Calculated properties

Formula; Space group; Theory; Remark; Result
KNaPdS2; Cmc21; PBEsol; -; calculated band-gap energy 1.1 eV
Cu5NiSn2; Pmm2, No. 25; PBEsol; -; calculated band-gap energy 0.0 eV
W3S5Te; Cm, No. 8; GFN1-xTB (tight binding); doubtful: it relaxed to a cell whose proportions differ from the given one's by over 8%; electron effective mass 0.60 m₀
CsNaLi4Bi2; P3m1, No. 156; PET-MAD-S 1.6+D3(BJ) (machine-learned potential); doubtful: the cell and its end members may not have kept one structure; mixing energy relative to CsNa5Bi2 and CsLi5Bi2 in the P3m1 structure 1.332 meV per atom